Simulation summary

* InP in F-43m, ordered alloy with Cd substituting for 1 of 8 In atoms, In7CdP8 (F-43m), uncharged cell, pure shear stress on (111) along [11-2], other stresses zero: r²SCAN volume strain εV under 1.4% applied shear strain 0.0 %, volume strain εV under 3.5% applied shear strain 0.0 %, volume strain εV under 7% applied shear strain -0.2 %, volume strain εV under 10.5% applied shear strain -0.4 %, volume strain εV under 14% applied shear strain -0.7 %, volume strain εV under 17.5% applied shear strain -1.0 %
* pristine p(2×2)-reconstructed Si(100) with buckled dimers, F atom (bonded to Ta; F-Ta 1.83 Å) of intact adsorbed TaF5, coverage 0.85 × 10¹⁴ cm⁻²: r2SCAN ΔSCF on r2SCAN+rVV10 geometries (remark: not checked against measurements; partly dissociated, with a bond stretched by over 18%; less sure, as electrons probably drifted into a level that the hole pulls down) F 1s BE shift from the 5-atom average of F bonded to Ta in gas-phase TaF5 -1.60 eV, CLS_FS of F 1s with respect to F bonded to Ta in gaseous TaF5, a mean over 5 such atoms -2.04 eV
* cyclo-C(CH2)CHCHCHCH–Rh adsorbed on Rh(211) with 5.6 O per nm² preadsorbed, supercell area of 1.07 nm²: r2SCAN+rVV10//rev-vdW-DF2 (remark: the same calculation in rev-vdW-DF2 missed its lab check on clean surfaces; the search may have missed a lower arrangement of the layer; the slab's lower magnetic state isn't used) E_form (ref. Rh(s), CH4(g), H2(g)) 5.58 eV
* reaction SiHC(CH3)(NCH3)2* → Me-amd* + SiH* on Co(0001), Me-amd: N,N'-dimethylacetamidinate: harmonic transition-state theory on rev-vdW-DF2 (remark: this method missed its lab check on barriers; the saddle has no imaginary mode on a rigid slab) log10 k_fwd (s⁻¹) at 200 °C 12.3, log10 k_fwd (s⁻¹) at 300 °C 12.4, log10 k_fwd (s⁻¹) at 400 °C 12.5, lg(k_rev/s⁻¹) at 300 °C, site-normalised, unit coverages -2.6
* gaseous GeCl(NH2)2, name: diamidochlorogermanium: G0W0@ωB97X-D3(BJ)//ωB97X-D3(BJ) (remark: not checked against measurements) IE of occupied level 1, numbered from the top with degenerate levels merged 8.5 eV, IE of occupied level 2, numbered from the top with degenerate levels merged 10.3 eV, IE of occupied level 3, numbered from the top with degenerate levels merged 10.5 eV, IE of occupied level 4, numbered from the top with degenerate levels merged 11.2 eV, IE of occupied level 5, numbered from the top with degenerate levels merged 11.5 eV, IE of occupied level 6, numbered from the top with degenerate levels merged 11.8 eV
* zinc-blende ZnS, P-for-S substitution (P_S), spin-polarized, total moment 1 μB at charge state 0 and 0 μB at charge state -1: r²SCAN (remark: such barriers missed their lab check, and real ones can be far lower) classical e⁻ capture barrier (CCD curve crossing, q_initial = 0) 2.03 eV
* pristine (110) face of RuAl, ordered monolayer of the alcohol C8H18O (R-OH → RO* + ½ H2, R = octyl), coverage 5.32 molecules nm⁻², 2 per surface cell: optB88-vdW on rev-vdW-DF2 geometries (remark: not checked against measurements; r2SCAN+rVV10's magnetism here may be an artefact; noisy by about 0.05 eV) work function of the unfunctionalized surface 4.91 eV
* interstitial Ag atom in a-SiOₓ (x = 1.5), charge state q = +1, electron chemical potential at midgap, average over the cells' most stable sites: PBEsol on r2SCAN geometries (remark: not checked against measurements; the glass is a bond-switching model) dissolution energy relative to bulk Ag 2.65 eV, solution energy relative to a free Ag atom -0.43 eV